With Meep, on r²SCAN+U with the gap of HSE06, we obtain for ZnNiAs2O7 (space group P21/c) a wire-grid PER at 193 nm of 11.3 dB and a TM transmittance of the wire-grid polarizer at 193 nm of 52 %.
With Meep, on r²SCAN with the gap of HSE06, we obtain for Sc2TeO6 (scandium tellurate) (space group P321) a wire-grid PER at 193 nm of 8.4 dB and a TM transmittance of the wire-grid polarizer at 193 nm of 53 %.